Computed values

derived from AMSET without the carriers' screening of phonons (r2SCAN's bands fitted to HSE06's, with spin-orbit coupling), and from the phonons' Boltzmann equation (r2SCAN+rVV10) gives thallium indium diselenide in R3m, rhombohedral (temperature: 300) a peak figure of merit with electrons at 300 K for the calculated lattice of 0.27.

r2SCAN+rVV10 predicts that WSiP3 in P-3m1, trigonal (temperature: 300) has a share of the heat-carrying phonons' scattering that is by four-phonon collisions at 300 K by the Boltzmann equation in r2SCAN of 6.0 % and a free path beyond which half of the heat is carried at 300 K by the Boltzmann equation in r2SCAN of 178.8 nm.

r2SCAN predicts that SiSeS in I4_1/a, tetragonal has a volume of 41 Å³ per atom.

r2SCAN gives Na2Li2Zn15 in R-3m a phonon-limited resistivity at 300 K along the best direction in r2SCAN of 14.75 μΩ cm.

r2SCAN gives the barium gold tin telluride BaAu2SnTe4 in C222_1, orthorhombic an energy of formation of -0.7 eV per atom.

DD-r2SCANH with spin-orbit coupling predicts that the zirconium tin oxide Zr3Sn5O16 in Cmmm, orthorhombic has a computed band gap of 4.7 eV.

r2SCAN predicts that SnB12Cl12 in R3, rhombohedral has a volume of 22 Å³ per atom.

r2SCAN+rVV10 predicts that the (01-13) surface of BPH2 in P3m1, trigonal (remark: may be polar) has a surface energy of 1.0 J/m².